Within HSE06-D3(BJ)//r2SCAN+rVV10, the reaction O-H* + AlMe2(OiPr) → O-AlMe(OiPr)* + CH4 (first ligand exchange) on SiO2(101) surface (α-cristobalite) bearing 4.9 OH/nm² as single silanols (lateral cell area of 1.63 nm²) (remark: not checked against measurements) is found to have an adsorption energy before reaction, E(adsorbed) − E(separated) of -1.63 eV, an overall reaction energy, from separated reactants to separated products of -3.13 eV, an energy of the adsorbed products relative to the separated reactants, before desorption of -3.31 eV and an energy cost of desorbing the gaseous product from the surface of 0.18 eV.
The etch step (*Si)(*SiH)2SiH + CF3(g) → (*Si)(*SiH)2Si• + CHF3(g) (CF3• taking H) on H-terminated Si(110) (one H per surface Si atom) (1.25 nm² slab model) was studied in HSE06-D3(BJ)//r2SCAN+rVV10 with a CCSD(T) cluster correction (remark: not checked against measurements), where its E_ads = E(surface + reactant) − E(surface) − E(reactant) equals -0.14 eV, its energy of the separated products relative to the separated reactants equals -1.30 eV, its reaction energy before product desorption (relative to isolated reactants) equals -1.44 eV and its energy required to desorb the volatile reaction product equals 0.14 eV.
The etch step (*Ge)(*GeH)(*Si)Si(OH) + HBr(g) → (*Ge)(*GeH)SiBr(OH) + *SiH (HBr breaking the Si-Si back bond) on Si0.5Ge0.5(100), with OH on each dimer's Si and H on its Ge, on alternate sides of the row (at the Si that starts bonded to O at 1.66, Si at 2.36, Ge at 2.40 and Ge at 2.47 Å, whose 2.36 Å bond breaks, 1.22 nm² cell) was studied in HSE06-D3(BJ)//r2SCAN+rVV10 with a ωB97M-V cluster correction (remark: not checked against measurements; one random arrangement of the alloy), where its E_ads = E(surface + reactant) − E(surface) − E(reactant) equals -0.46 eV.
The reaction Hf(NMe2)4 → Hf(NMe2)3* + NMe2* (dissociative adsorption) on bare Ge(100), with buckled dimers (p(2×2)) (lateral cell area of 1.28 nm²) was studied in r2SCAN+rVV10 (remark: not checked against measurements), where its adsorption energy before reaction, E(adsorbed) − E(separated) equals -2.95 eV and its product energy referenced to the separated reactants equals -2.65 eV.